First-principles data

r2SCAN with semicore states run on low-density a-InGaZnO4 (ρ = 4.75 g/cm³), O atom (bonded to 2 Ga and 1 Zn at 1.86 to 1.98 Å), pristine structure from quench run 5 (remark: such values missed their lab check; a learned potential made the glass) finished: C_Q(¹⁷O) = 4.25 MHz